Crystal & Symmetry & Case & Functional & Result \\
\hline
GaTi2N MAX phase & - & Pb on the Ti site (Pb_Ti), 1 in 16 & PBEsol & substitution energy 5.27 eV \\
CuGdO2 & P63/mmc & Sc on the Gd site (Sc_Gd), 1 in 8 & HSE06 & computed widest gap near the Fermi level 3.713 eV; computed gap between filled and empty levels 3.713 eV; net spin moment of the cell 49 μB; largest spin moment on one atom 6.926 μB \\
WVTiSi6 & P2 & neutral Ti vacancy (Vac_Ti), 36-atom cell & TM & density of states within about 0.4 eV of the Fermi level 0.335 states/eV per atom \\
Pt3AgCu2Al2 & Pmmm & - & HSE06 & density of states within about 0.4 eV of the Fermi level 0.190 states/eV per atom \\